{"compound": "cassiterite (tin(IV) oxide)", "system": "In–Al complex (In_Sn–Al_Sn), most stable configuration of each charge state", "method": "r²SCAN", "remark": "the pair may not be bound; not checked against measurements", "relaxation volume in charge state -2 with the Fermi level at the valence band maximum [Å³]": -2.5, "relaxation volume in charge state -2 with the Fermi level at the conduction band minimum [Å³]": -19.6, "strain derivative of the defect formation energy, dE_f/dε, for biaxial tension in the (001) plane, q = -2, EF at the VBM [meV/%]": 6, "dE_f/dε (uniaxial stress ∥ [100], tensile ε > 0, q = -2, EF = E_VBM) [meV/%]": 1}
{"compound": "an SnS-type monolayer of SiGeSeTe (Si and Se above, Ge and Te below)", "system": "uniform polarization reversal at fixed lattice, s is the path length over all atoms", "method": "r2SCAN+rVV10", "remark": "not checked against measurements", "metal-atom polar displacement along the armchair axis (s = 0.19 Å) [Å]": 0.46, "metal-atom polar displacement along the armchair axis (s = 0.43 Å) [Å]": 0.29, "metal-atom polar displacement along the armchair axis (s = 0.61 Å) [Å]": 0.15, "metal-atom polar displacement along the armchair axis (s = 0.83 Å) [Å]": 0.05, "metal-atom polar displacement along the armchair axis (s = 1.04 Å) [Å]": -0.11, "metal-atom polar displacement along the armchair axis (s = 1.24 Å) [Å]": -0.26}
{"compound": "non-crystalline Ga-Zn oxide of metal composition Ga:Zn = 1:2", "system": "O atom (of a hydroxyl; neighbours Ga at 1.85 Å (which has 4 O), Zn at 2.00 Å (4 O), Zn at 2.32 Å (5 O); H at 1.002 Å; 1.0 Å from the defect) at interstitial H (charge +1; as a hydroxyl; nearest metals Zn at 2.2 Å, Ga at 2.5 Å, Zn at 2.5 Å, Zn at 2.9 Å and Ga at 3.0 Å)", "method": "r2SCAN ΔSCF", "remark": "a learned potential made the glass; without the cell's charged background, about 0.2 eV higher per unit of positive charge", "O 1s binding energy relative to the average for oxygen in the defect-free film [eV]": 1.11}
{"compound": "reaction of [VO(H₂O)₅]²⁺ with NO₃⁻ in water to give [VO(NO₃)(H₂O)₄]⁺ and H₂O", "system": "ligand, in any protonation state: nitrate", "method": "ωB97M-V/SMD//B3LYP-D4 with 12 explicit outer waters", "remark": "this method missed its lab check; the method's mean absolute error on like measurements is 2.5 log units; a structure keeps a stray imaginary mode", "log10 K_assoc at T = 25 °C": 1.8, "standard Gibbs free energy of reaction at 25 °C [kJ/mol]": -10.3}
{"compound": "diamond (carbon)", "system": "Mg–Be complex (Mg_C–Be_C), most stable configuration of each charge state", "method": "HSE06", "lowest eigenvalue of the elastic dipole tensor in charge state 0 (positive for lattice expansion) [eV]": 22.9, "intermediate eigenvalue of the elastic dipole tensor in charge state 0 (positive for lattice expansion) [eV]": 34.3, "highest principal component of the elastic dipole tensor, P_max (charge state 0, positive for expansion of the host) [eV]": 34.3}
{"compound": "amorphous In-Ga-Zn-O (In:Ga:Zn = 1:1:2)", "system": "O atom (neighbours Ga at 1.81 Å (which has 4 O), Zn at 1.95 Å (4 O), In at 2.05 Å (5 O)), non-defective cell, melt-quench realization 6, spectrum broadened by 1 eV, photon energies calibrated using the experimental ZnO peak", "method": "LAK with a full core hole on r2SCAN geometries", "remark": "not checked against measurements; a learned potential made the glass", "O K-edge absorption intensity at the top of peak 1 of 3 (as a cross section) [Mb]": 0.61, "absolute height of the 2nd of 3 peaks in the oxygen K-edge absorption spectrum [Mb]": 0.85, "maximum cross-section of the 3rd of 3 peaks in the O K-edge absorption spectrum [Mb]": 0.80}
{"compound": "h-BN", "space_group": "P63/mmc", "system": "N on B's site, at the measured lattice, charge +2, D3h symmetry, atom: the defect's N, with 3 N as neighbours", "method": "r²SCAN", "on-site force constant along the stiffest axis (all other atoms fixed) [eV/Å²]": 62.4, "self-force constant along the middle principal axis with the rest of the lattice frozen [eV/Å²]": 61.9, "minimum principal value of the onsite force-constant tensor Φii (all other atoms clamped) [eV/Å²]": 18.1}
{"compound": "ditantalum carbide (Ta₂C)", "space_group": "P3̄m1, #164", "system": "B trapped at a vacancy of Ta, B coordination: 1 C + 4 Ta, vacancy E_f included, reference states: α-B (rhombohedral) and pure Ta", "method": "PBEsol on rescaled r2SCAN geometries", "remark": "not checked against measurements", "E_sol (no ZPE) [eV]": 4.37}
{"compound": "bare Al(111)", "system": "band of the skeletal bend at N bonded to Al, two C and Hf (mixed with the rock of CH3 bonded to N; the higher in wavenumber of 2 such; one mode per cell) at the reacting site after the step Hf(NMe2)4 → Hf(NMe2)3* + NMe2*, 1.1 nm² cell", "method": "r2SCAN+rVV10", "remark": "such values missed their lab check in r2SCAN+rVV10; the product may have lower forms", "harm. freq. [cm-1]": 482, "harmonic wavenumber after deuteration (H → D) [cm-1]": 421}
{"compound": "amorphous In-Ga-Zn-O (In:Ga:Zn = 2:3:1)", "system": "O atom (neighbours Zn at 1.85 Å (which has 3 O), In at 2.06 Å (4 O), In at 2.10 Å (6 O); 3.24 Å from the defect) at an O vacancy with one H 6.0 Å away (charge 0; as H on metal; the missing O was bonded to 1 In and 2 Ga; the metals nearest to the vacant site are In at 2.0 Å, Zn at 2.2 Å, Ga at 2.5 Å, Ga at 3.0 Å and In at 3.1 Å)", "method": "HSE06 on r2SCAN geometries", "remark": "not checked against measurements; a learned potential made the glass; this form is never the stable one in HSE06", "isotropic ¹⁷O hyperfine constant a_iso [MHz]": -66.3, "¹⁷O hyperfine principal value (smallest in magnitude) [MHz]": -55.6, "¹⁷O hyperfine principal value (intermediate in magnitude) [MHz]": -56.1, "¹⁷O hyperfine principal value (largest in magnitude) [MHz]": -87.1}
{"compound": "amorphous In-Ga-Zn-O (In:Ga:Zn = 5:1:3)", "system": "In atom (bonded to 6 O; 3.00 Å from the defect) at an O vacancy holding one H (charge -1; as H on metal; the missing O was bonded to 1 In, 1 Ga and 1 Zn; nearest metals Zn at 1.5 Å, In at 2.1 Å, Ga at 2.5 Å, Zn at 3.3 Å and Zn at 3.4 Å)", "method": "r²SCAN", "remark": "such values missed their lab check, which had only other elements; a learned potential made the glass; it may ionize in a larger cell; metals trap two of the electrons, and in HSE06 such forms are almost never as stable as charge +1; the sign means little, as η is near 1", "¹¹⁵In quadrupolar coupling constant C_Q [MHz]": 107, "EFG asymmetry parameter η": 0.91}
{"compound": "Ni(111)/w-Al₀.₆₇Sc₀.₃₃N(0001)/Ni(111) capacitor in short circuit", "system": "8 cation layers, ordered alloy with the minority cation in zigzag chains, fcc Ni electrodes strained to the film's in-plane lattice, abrupt interfaces, single domain, at the interface P points away from", "method": "r2SCAN+rVV10", "remark": "not checked against measurements", "2D density of N(film)···Ni(electrode) close contacts [per nm²]": 18.1, "d_min(N_film–Ni_electrode) [Å]": 1.91, "mean contact distance between the film's nitrogen and the electrode's nickel atoms [Å]": 2.10, "2D density of Al(film)···Ni(electrode) close contacts [per nm²]": 13.3, "d_min(Al_film–Ni_electrode) [Å]": 2.55, "mean contact distance between the film's aluminum and the electrode's nickel atoms [Å]": 2.72}
{"compound": "P63mc phase of AlN incorporating 3.0×10²¹ Ge atoms per cm³ in place of 6.25% of its Al atoms", "system": "non-SOC calculation, ordered array of neutral impurities, host at its undoped r2SCAN lattice constants", "method": "LAK on r2SCAN geometries", "remark": "not checked against measurements; its carriers are neither clearly free nor bound; the conduction band edge is ill-defined", "dopant-induced shift of the lowest split conduction-band-edge level in the minority spin channel [eV]": -1.025, "spectral weight (SW) of the lowest-energy minority-spin level arising from CBM splitting [%]": 41, "ΔE on doping, 2nd-lowest split CBM level (minority spin) [eV]": 0.307, "spectral weight of the second-lowest-energy component of the split conduction band minimum in the minority-spin channel [%]": 54}
{"compound": "bond scission in Co(CH₂CHCH₂)(CO)₃* to give Co(CH₂CHCH₂)(CO)₂* and CO* on Si-terminated CoSi₂(111) with a pre-existing I adlayer of 6.1 atoms per nm²", "system": "in-plane cell area 1.49 nm²", "method": "r2SCAN+rVV10//rev-vdW-DF2", "remark": "the same calculation in rev-vdW-DF2 missed its lab check on clean surfaces' barriers; the barrier may be far too high, as the path may not begin at the reactant's lowest pose; the layer rearranges into a higher form than its reference, and a lower one may exist; the search may have missed a lower arrangement of the layer; no saddle was found on the path; it binds differently on the clean surface", "highest energy along the proposed pathway minus the clean-surface value, both relative to the gas phase [eV]": 0.32}
{"compound": "diamond-cubic Ge", "space_group": "Fd-3m", "system": "Bi on Ge's site next to S on Ge's site, net spin 0 μB at charge +1 and 1 μB at charge 0", "method": "DD-r2SCAN + one-dimensional multiphonon theory with HSE06 coupling", "remark": "it has rearranged away from the named sites; one charge is never the lowest (negative U); the carrier changes its orbital on the way; from an extrapolated curve; such values missed their lab check badly, and real capture can be far faster", "σp (direct multiphonon, 300 K, q = 0) [cm²]": 2.3e-15}
{"compound": "amorphous In-Zn oxide (In:Zn = 1:1)", "system": "In atom (bonded to 6 O at 2.11 to 2.40 Å), defect-free, quenched sample 5", "method": "r²SCAN", "remark": "such values missed their lab check, which had only other elements; a learned potential made the glass", "¹¹⁵In quadrupolar coupling constant C_Q [MHz]": -207, "EFG asymmetry parameter η": 0.60}